DFT results

Formula; Symmetry; Case; Functional; Remark; Result
rhombohedral Cu2SnCl6; #146; 2D sheet, 2 monolayers; TASK; doubtful; electron affinity 4.33 eV
orthorhombic Ba3Ag3AlCd2Ge6; #22; -; DFT-r2SCAN; -; volume 23.5 Å³ per atom
orthorhombic YNiCu(110) surface; #51; film thickness 9.4 Å; DFT-PBEsol; doubtful; density of states within about 0.2 eV of the Fermi level 0.618 states/eV per atom
CaLa6Te8; I4/mmm; -; mBEEF; doubtful; density of states within about 0.4 eV of the Fermi level 0.522 states/eV per atom
tetragonal IrPtNi2Al4(100) surface; #107; film thickness 10.1 Å; OFR2; -; density of states within about 0.2 eV of the Fermi level 0.399 states/eV per atom
tetragonal FeRh3Al2; #123; nickel dopant on an iron site, substituted fraction x = 1/4; DFT-HSE06; -; substitution energy 0.09 eV
orthorhombic Rh5Sn; #65; -; SevenNet-l3i5 (machine-learned potential); -; formation energy -0.18 eV per atom
monoclinic SrY2Te4; #10; neutral vacancy on the yttrium sublattice (site 1 of 2), 28-atom supercell; DFT-r2SCAN; doubtful; "net spin moment of the cell 0.999 μB; largest spin moment on one atom 0.116 μB"
Ti4Nb4Si5Ge3; Pm; neutral Ge vacancy (site 2 of 3), 32-atom cell; DFT-PBEsol; -; density of states within about 0.4 eV of the Fermi level 0.645 states/eV per atom
monoclinic Se2S; #4; neutral vacancy on the selenium sublattice (site 2 of 2), 48-atom supercell; r2SCAN+D3(BJ); -; "mean outward shift of the defect site's first shell of neighbours -0.542 Å; largest shift of a host atom 0.656 Å"
tetragonal WCo2Ga; #123; neutral gallium-on-tungsten antisite, 32-atom supercell; SOGGA11; -; density of states within about 0.4 eV of the Fermi level 0.669 states/eV per atom
tetragonal Ti2Ni2Sn(100) surface; #136; film thickness 6.7 Å; DFT-PBEsol; -; work function 3.99 eV
orthorhombic UNi2As2; #67; zinc dopant on a nickel site (5-fold site), substituted fraction x = 1/12; DFT (LDA); -; "density of states within about 0.4 eV of the Fermi level 1.586 states/eV per atom; spin polarisation near the Fermi level 69.14 %; net spin moment of the cell 12.87 μB; largest spin moment on one atom 2.012 μB"
AgPdZnSi2; C2; -; DFT-PBEsol; -; elastic Debye temperature 308.4 K
trigonal InSb; #156; -; DFT-PBEsol; -; "lattice constant a 4.600 Å; lattice constant c 7.575 Å"
trigonal HgZn3Se4(11-20) surface; #156; film thickness 8.1 Å; HISS; -; electron affinity 3.80 eV